Compound  Symmetry  Case  Theory  Remark  Surface energy [J/m²]
AuAlS2  P42/m, #84  (101) slab, slab thickness = 12.5 Å  WC  doubtful: it includes the strain energy of another functional's geometry  0.45
MgCd5Te6  Cm, #8  (010) slab, slab thickness = 20.6 Å  hybrid DFT (HSE06)  -  0.24
MgSc2Ni  P4/mmm, #123  (110) slab, slab thickness = 9.0 Å  DFT-PBEsol  -  1.24
TiV2Mo  Fm-3m, #225  (110) slab, slab thickness = 4.3 Å  DFT (LDA)  doubtful: it includes the strain energy of another functional's geometry  2.66
LuMn2Ge2  I4/mmm, #139  (100) slab, slab thickness = 5.8 Å  PET-OMat-S (machine-learned potential)  -  1.63
Ti5Sn  Cmmm  (100) surface, 8.0 Å film  SOGGA  doubtful: it includes the strain energy of another functional's geometry  1.94
Sr2MnO3F  P4/nmm  (100) surface, 3.8 Å film  DFT (r2SCAN)  not the ground state  0.83
CrTi2Te4  C2/m  (110) surface, 3.6 Å film  CHGNet 0.3.0 (machine-learned potential)  doubtful  0.38
Rb2CuVS4  Fddd, #70  (010) slab, slab thickness = 9.9 Å  DFT (r2SCAN)  -  0.31
HfTa4Nb5  P4/mmm  (101) surface, 12.9 Å film  DFT-PBEsol  -  2.52
ZnVO3  Pnma, #62  (100) slab, slab thickness = 7.7 Å  MACE-MPA-0 (machine-learned potential)  -  0.73
PtPd5  P-6m2, #187  (11-20) slab, slab thickness = 6.8 Å  DFT (r2SCAN)  -  1.77